Simulation summary

crystal & case & theory & remark & result \\
\hline
bare, unpassivated amorphous InGaZnO₄ & surface In atom (bonded to 4 O, and to F of the adsorbate; 1.0 Å below the adsorbate-free surface's top heavy atom) beside intact adsorbed XeF2, coverage 0.86 per nm² & HSE06 ΔSCF on r2SCAN+rVV10 geometries & its lab check passed, but had no case like this; one small patch, and a learned potential made the glass; its calibration, in a metal, may not carry over; at best metastable, as a reacted form is lower & binding energy Eb of the indium 3d5/2 level with respect to the vacuum level of the surface without adsorbates (calibrated to one measured line) 450.20 eV \\
hydroxylated (111) surface of bixbyite-type In₂O₃ with a bridging OH coverage of 3.4 nm⁻² & - & r2SCAN ΔSCF on r2SCAN+rVV10 geometries & its calibration, in a metal, may not carry over & In 3d5/2 core-electron binding energy (CEBE) in the slab interior at ~4 Å depth, referred to vacuum and anchored to one measured line 448.24 eV \\